| Formula | System | Theory | Mean bond length from Fe to the ligand's carboxyl O [Å] | Mean bond length from Fe to the ligand's alcohol OH [Å] | Mean bond length from Fe to water [Å] | Number of hydrogen bonds donated to the outer waters | Number of hydrogen bonds accepted from the outer waters |
|---|---|---|---|---|---|---|---|
| water-solvated [Fe(C₆H₆O₇)(H₂O)₃] complex | octahedral, quintet, ligand bound by 1 alcohol OH and 2 carboxyl O, protonated at carboxyl O and coordinated alcohol O; ligand, in any protonation state: citrate | B3LYP-D4/C-PCM with 12 explicit outer waters | 2.122 | 2.272 | 2.149 | 7 | 7 |